Formula	System	Theory	Remark	A_iso(¹³C) [MHz]	Dipolar ¹³C hyperfine coupling constant T (A∥ = a_iso + 2T) [MHz]	Voronoi atomic spin population ρ [electrons]
4H-silicon carbide	Nᵢ–Nᵢ complex, 4H polytype, charge -1, spin 1/2, about C1 symmetry, nucleus: C with 4 Si at 1.83 to 1.96 Å, 2.3 Å from the atom with the most spin	DD-PBE0 on HSE06 geometries	this charge is never the stable one	74.4	11.3	0.116
cubic diamond (carbon)	F(C) center, charge 0, spin 3/2, about C3v symmetry, nucleus: C with 4 C at 1.54 to 1.55 Å, 2.52 Å from the atom with the most spin, mean of 3 alike	DD-PBE0 on HSE06 geometries	a state with opposed spins is lower; not HSE06's ground state	7.48	-0.48	0.021